First-principles data

Calculations on a N-for-S substitution in PtS₂ (platinum(IV) sulfide) in R3̄m with r2SCAN+rVV10 with HSE06 band edges yield a number of unpaired electrons (q = +1) of 0.00, a number of unpaired electrons (q = 0) of 1 and a number of unpaired electrons (q = -1) of 0.00.